Simulation summary

DFT (LDA) predicts that Cl substituting for Te (site 4 of 4) in HfSnS2Te2 [P3m1] (1 in 12) (remark: doubtful: it includes the strain energy of another functional's geometry) has an energy of substitution of -1.71 eV.
DFT (r2SCAN) predicts that an indium atom occupying an antimony lattice site in PtSbSe [P213, No. 198] (1 in 16) (remark: doubtful) has an energy of substitution of -0.61 eV.
r2SCAN+D3(BJ)-ATM predicts that a magnesium atom occupying a cadmium lattice site (next to 1 Se and 3 Te) in ordered CdSe0.5Te0.5 [P3m1, No. 156] (1 in 16) (remark: doubtful: it includes the strain energy of another functional's geometry) has an energy of substitution of -1.14 eV.
DFT (PBEsol) predicts that a platinum atom occupying a ruthenium lattice site in Nb4VRu [P4/mmm, No. 123] (1 in 4) has an energy of substitution of -0.14 eV.